Calculated properties

crystal	symmetry	theory	result
Ti2Ru3RhAl2	P4/mmm	r2SCAN+SOC	near-Fermi-level density of states (DOS, window half-width ≈ 0.2 eV) 0.290 states/eV per atom
AuPdY<sub>2</sub>	Fm-3m	optB88-vdW	near-Fermi-level density of states (DOS, window half-width ≈ 0.2 eV) 0.710 states/eV per atom; avg. Fermi velocity v<sub>F</sub> 5.351 10⁵ m/s